Computed values

Formula; Space group; Case; Method; Remark; Result
Ga7Te10; R32; neutral vacant Te site (site 1 of 5), 34-atom cell; DFT-r2SCAN; -; "mean radial shift ⟨Δr⟩ of the defect's first neighbours (negative if inward) -0.375 Å; largest displacement of a host atom 0.399 Å"
Ag4SnSe5; I4/m; neutral vacant Ag site, 40-atom cell; DFT-r2SCAN; -; "mean radial shift ⟨Δr⟩ of the defect's first neighbours (negative if inward) 0.110 Å; largest displacement of a host atom 0.192 Å"
ZnAl2SeTe3; P1; neutral Se-on-Al antisite defect (site 1 of 2), 35-atom cell; DFT-r2SCAN; -; "mean radial shift ⟨Δr⟩ of the defect's first neighbours (negative if inward) 0.267 Å; largest displacement of a host atom 0.335 Å"
Zr4TiNbN6; P3m1; neutral Nb-on-Zr antisite (site 4 of 4), 48-atom cell; DFT-r2SCAN; -; mean radial shift ⟨Δr⟩ of the defect's first neighbours (negative if inward) 0.008 Å
Ti4As3; I-43d; neutral Ti-on-As antisite defect, 28-atom cell; DFT-r2SCAN; -; "mean radial shift ⟨Δr⟩ of the defect's first neighbours (negative if inward) 0.093 Å; largest displacement of a host atom 0.124 Å"
Cs2Sr2AsSb; P4mm; neutral vacant Cs site (9-fold site), 24-atom cell; DFT-r2SCAN; doubtful: a label or description may not fit the structure that was computed; mean radial shift ⟨Δr⟩ of the defect's first neighbours (negative if inward) -0.040 Å
Rh3Ge2; P-3m1; neutral vacant Rh site (12-fold site), 30-atom cell; DFT-r2SCAN; -; "mean radial shift ⟨Δr⟩ of the defect's first neighbours (negative if inward) -0.027 Å; largest displacement of a host atom 0.077 Å"
Ca2ZnGa7; P-4m2; neutral Zn-on-Ga antisite defect (site 1 of 5), 30-atom cell; DFT-r2SCAN; -; "mean radial shift ⟨Δr⟩ of the defect's first neighbours (negative if inward) -0.023 Å; largest displacement of a host atom 0.040 Å"
Ta2NbWCo8; P3m1; neutral Nb-on-Ta antisite defect (next to 12 Co, 3 Ta and 1 W), 36-atom cell; DFT-r2SCAN; -; "mean radial shift ⟨Δr⟩ of the defect's first neighbours (negative if inward) 0.003 Å; largest displacement of a host atom 0.012 Å"
V4W3; I4/mmm; neutral vanadium-on-W antisite defect (8-fold site), 35-atom cell; DFT-r2SCAN; -; "mean radial shift ⟨Δr⟩ of the defect's first neighbours (negative if inward) -0.012 Å; largest displacement of a host atom 0.022 Å"
NpIr2Si2; Cmme; neutral vacant Ir site (5-fold site), 30-atom cell; DFT-PBEsol; not the ground state; "mean radial shift ⟨Δr⟩ of the defect's first neighbours (negative if inward) -0.277 Å; largest displacement of a host atom 0.307 Å"
AuCu2AlS4; I-42m; neutral Al vacancy, 32-atom cell; DFT-r2SCAN; -; "mean radial shift ⟨Δr⟩ of the defect's first neighbours (negative if inward) -0.033 Å; largest displacement of a host atom 0.259 Å"